Computed values

Formula & Space group & System & Method & Remark & Result \\
\hline
Zr3Ti3Ir2 & R32 & - & PBEsol+DMFT & - & calculated bandgap energy 0.00 eV \\
tetragonal NbPd$_{8}$ intermetallic & I4/mmm & (100) surface, slab thickness = 8.2 Å & HSE06 hybrid DFT & doubtful: it includes the strain energy of another functional's geometry & surface energy per unit area 1.79 J/m2 \\
tetragonal IrCu$_{2}$Al$_{3}$ intermetallic & P4/mmm & neutral Al on the Ir site, 24-atom supercell, referenced to the pure elements & r2SCAN meta-GGA & - & formation energy 2.53 eV \\
monoclinic Ga$_{2}$In$_{2}$S$_{5}$Se & C2 & (100) surface, slab thickness = 13.9 Å & HSE06 hybrid DFT & doubtful: the cells may differ in a second way, such as a distortion that only some of them made, so their differences needn't come from the stated change & ionization energy 6.81 eV \\
orthorhombic cadmium platinum silicide (CdPtSi) & Pnma & - & LDA (VWN) & - & electronic density of states near the Fermi level (within about 0.4 eV) 0.324 states/eV per atom \\
W5Al6 & Cmmm & - & EAM (force field) & - & average volume per atom 17.4 Å³/atom \\
monoclinic BiSbSe$_{5}$Sn$_{2}$ & Cm & (010) surface, slab thickness = 11.7 Å & r2SCAN meta-GGA & - & calculated bandgap energy 0.99 eV \\
Li3AsSSe3 & Cm & - & r2SCAN meta-GGA & doubtful: the cell isn't fully relaxed & conduction-band effective mass 0.95 m_0 \\